First-principles data

Task: estimate the PBE result for Ti2ZrPb3O9 [#99] (+1.2% biaxial strain in the (100) plane) (remark: doubtful).
Answer: hole conductivity effective mass (directional harmonic mean) 0.665 m0

Q: What does GW (G0W0 from PBE) give for LiKSO [#156]?
A: The calculated electronic band gap is 2.74 eV.

Q: What does r2SCAN give for FeCoB2 [P21/m] (+2.4% biaxial strain in the (010) plane) (remark: doubtful)?
A: The largest local magnetic moment (spin contribution) is 1.591 μ_B.

Task: estimate the PET-OMat-S+D3(BJ) (machine-learned potential) result for Ga3In2P4As [#44] (+0.8% biaxial strain in the (010) plane).
Answer: volume 23.1 Å³ per atom

Q: What does PET-OMat-S (machine-learned potential) give for Al2PAs [#160] (+1.5% biaxial strain in the (0001) plane)?
A: The strain-induced change in total energy is 5.058 meV atom⁻¹ and the mean in-plane normal stress in the tension-positive convention is 2.381 GPa.

Q: What does PBEsol give for Mg3PAs [#25] (+1% biaxial strain in the (001) plane) (remark: without LO-TO splitting)?
A: The maximum zone-center phonon frequency (no LO-TO splitting) is 362 cm^-1.

Task: estimate the HSEsol result for GaInSc2O6 [#146] (-2.25% biaxial strain in the (0001) plane).
Answer: calculated minimum direct band gap 5.686 eV

Q: What does GFN1-xTB (tight binding) give for LiC6 [#191] (-3% biaxial strain in the (0001) plane)?
A: The density of states within about 0.2 eV of the Fermi energy is 0.175 states/eV per atom, the strain-induced change in total energy is 60.26 meV atom⁻¹ and the mean in-plane normal stress in the tension-positive convention is -40.29 GPa.

Task: estimate the PBE result for Cu4Cl3Br [P3m1].
Answer: calculated electronic band gap 0.38 eV

Q: What does WC give for HfSi2O6 [#21] (-2.4% biaxial strain in the (100) plane)?
A: The electron band mass is 0.56 m0.

Q: What does revPBE give for D022 Al3Nb (+3.6% uniaxial strain along [001], other dimensions held)?
A: The density of states within about 0.2 eV of the Fermi energy is 0.145 states/eV per atom.

Q: What does LDA give for SnAuZnLi [#216] (on the lattice of LiScAuSn)?
A: The density of states within about 0.2 eV of the Fermi energy is 0.279 states/eV per atom and the avg. Fermi velocity vF is 9.928 10⁵ m/s.

Q: What does PET-OMat-S (machine-learned potential) give for HgInNaGd [#129]?
A: The bulk modulus K is 38 GPa.

Task: estimate the SevenNet-0 (machine-learned potential) result for MnPb3Se2Te2 [Pm] (remark: not the ground state).
Answer: bulk modulus K 34 GPa

Task: estimate the PBE result for GaZrSrSb [#38] (+2% uniaxial strain along [100]).
Answer: cell length a 4.121 Å

Task: estimate the r2SCAN result for VNb3O8 [#65] (+2.4% uniaxial strain along [001]).
Answer: net magnetic moment μ 0.33 μB/atom